Computed values

Within DFT (r2SCAN), trigonal SbAl3P4 (P3m1, no. 156) is found to have a computed energy gap of 0.00 eV.

Within hybrid DFT (HSE06), cubic CdPo (F-43m, no. 216) is found to have a formation energy per atom of -0.42 eV per atom.

Within HISS+SOC, Sn3Si5 (R3m) is found to have a computed energy gap of 0.67 eV.

Within DFT (PBEsol), trigonal CsZnBiF6 (P312, no. 149) is found to have a formation energy per atom of -2.46 eV per atom.

Within hybrid DFT (HSE06), tetragonal MgCo2P2 (I4/mmm, no. 139) is found to have a formation energy per atom of -0.43 eV per atom.

Within PET-OMat-S (machine-learned potential), hexagonal TaTiSi (P-62m, no. 189) is found to have a VRH shear modulus G of 95.79 GPa, a modulus of elasticity (Hill average) of 242.5 GPa, a single-crystal elastic constant C11 of 305.0 GPa, a single-crystal elastic constant C12 of 95.21 GPa, a single-crystal elastic constant C13 of 130.0 GPa and a single-crystal elastic constant C33 of 237.1 GPa.

Within PET-OMat-S (machine-learned potential), cubic GaN (+2% biaxial strain in the (110) plane) is found to have an isotropic average of the lattice thermal conductivity tensor at 300 K of 140.2 W/m-K and an isotropic average of the lattice thermal conductivity tensor at 300 K in the absence of isotopic disorder of 190.1 W/m-K. In the lab, unstrained GaN (P63mc) shows a thermal conductivity of 2.4 W/(cm K).

Within rigid-ion Morse (force field), rhombohedral NiSiO3 (R-3, no. 148) (-2.25% uniaxial strain along [0001]) is found to have a strain energy of 5.159 meV/atom and a uniaxial stress (+ tensile, − compressive) of -8.073 GPa.

NbNiSi (P-62m) was studied in mBEEF, where its DOS near E_F (about ±0.2 eV) equals 0.709 states/eV per atom.

trigonal HfTa3Nb2C6 (P3m1, no. 156) was studied in MACE-MPA-0 (machine-learned potential), where its single-crystal elastic constant C44 equals 229.1 GPa, its polycrystalline Poisson's ratio ν (Hill average) equals 0.254, its isotropic aggregate V_P equals 7.240 km s⁻¹, its speed of sound (shear waves, polycrystal) equals 4.155 km s⁻¹ and its θ_D from elastic constants equals 609.8 K.

orthorhombic AcAg2BS4 (I222, no. 23) (-3.6% uniaxial strain along [100]) was studied in DFT (PBEsol) (remark: without LO-TO splitting), where its ω_max(Γ) equals 648 cm^-1.

trigonal La2YO3 (P-3m1, no. 164) (-2.4% biaxial strain in the (0001) plane) was studied in DFT (PBEsol), where its DOS near E_F (about ±0.2 eV) equals 0.450 states/eV per atom, its strain energy equals 10.44 meV/atom and its avg. in-plane stress (+ = tension) equals -4.578 GPa.

stannite Cu2ZnSiS4 was studied in DFT (r2SCAN), where its minimum optical phonon frequency ω_min at the Γ point (imaginary modes negative) equals 84.98 cm^-1, its average ε_∞ equals 6.770 and its zero-frequency electronic refractive index (directional average) equals 2.602.

tetragonal OsO2 (P4_2/mnm, no. 136) (+1.8% shear strain between [110] and [001]) was studied in hybrid DFT (HSE06), where its computed energy gap equals 0.00 eV.

monoclinic InGaAl4P2As4 (Cm, no. 8) was studied in PET-MAD-S 1.6+D3(BJ) (machine-learned potential), where its atomic volume equals 22.5 A^3/atom.

rhombohedral SrLi6F8 (R-3, no. 148) was studied in DFT (LDA) (remark: doubtful: it includes the strain energy of another functional's geometry), where its formation energy per atom equals -3.24 eV per atom.